Computed values

Formula & Symmetry & System & Theory & Remark & Principal ²⁷Al hyperfine value (smallest in size) [MHz] & Principal ²⁷Al hyperfine value (middle in size) [MHz] & Principal ²⁷Al hyperfine value (largest in size) [MHz] \\
\hline
α-aluminum(III) oxide & R$\bar{3}$c & Fe interstitial (Fe$_{\mathrm{i}}$), charge +1, spin 3/2, about Ci symmetry, nucleus: Al with 6 O at 1.84 to 1.98 Å, 3.69 Å from the atom with the most spin, mean of 2 alike & HSE06 hybrid DFT & the isotropic part lacks core polarization & 0.55 & 0.69 & 1.92 \\
wurtzite aluminium nitride & P6$_{3}$mc & N-site vacancy (V$_{\mathrm{N}}$), charge +2, spin 1/2, about C3v symmetry, nucleus: Al with 3 N at 1.83 to 1.84 Å, with the most spin, mean of 3 alike & HSE06 hybrid DFT & the isotropic part lacks core polarization & 33.1 & 33.4 & 68.2 \\